Computed values

formula & case & functional & remark & result \\
\hline
α-cristobalite SiO2(101) with 4.9 single Si-OH groups per nm² & reaction O-Fe(C5H5)* + NH3 → O-Fe(NH2)* + CpH (co-reactant's ligand exchange; following O-H* + FeCp2 → O-Fe(C5H5)* + CpH; the grafted Fe is bonded to one O and one OH of the surface), 1.63 nm² supercell & transition-state theory on ωB97M-V//r2SCAN+rVV10 & r2SCAN+rVV10 missed its lab check on barriers; a lower path may exist & log10 of the reaction rate per free site in s⁻¹ from the gas at 1 Torr and 200 °C -5.6; log10 of the reaction rate per free site in s⁻¹ from the gas at 1 Torr and 300 °C -4.2; log10 of the reaction rate per free site in s⁻¹ from the gas at 1 Torr and 400 °C -3.3; log10 of the surface reaction rate constant in s⁻¹, starting from the adsorbed state, at 100 °C -9.3; log10 of the surface reaction rate constant in s⁻¹, starting from the adsorbed state, at 200 °C -4.7; log10 of the surface reaction rate constant in s⁻¹, starting from the adsorbed state, at 300 °C -1.7 \\
Si(100)-(2×1), with one H on each dimer atom & etch step (*Si)2(*SiH)SiH + CF3(g) → (*Si)2(*SiH)Si• + CHF3(g) (CF3• taking H), 1.18 nm² cell & transition-state theory on r2SCAN+rVV10 & this method missed its lab check on barriers; semilocal DFT tends to lower or remove radicals' barriers & log10 of the reaction rate per free site in s⁻¹ from the gas phase at 1 Torr and 25 °C 4.5; log10 of the reaction rate per free site in s⁻¹ from the gas phase at 1 Torr and 250 °C 3.8; log10 of the reaction rate per free site in s⁻¹ from the gas phase at 1 Torr and 600 °C 3.6 \\